{"formula": "ZnGa₃Si₄ (zinc gallium silicide)", "sg": "Imm2, no. 44", "case": "lattice parameters set to ZnGa₃Al₄ values", "xc": "HSE", "calculated E_g [eV]": 0.0}
{"formula": "Ag-Al compound Ag₂Al₃", "sg": "P3̄m1, no. 164", "xc": "GGA-PBEsol", "average volume per atom [Å3/atom]": 17}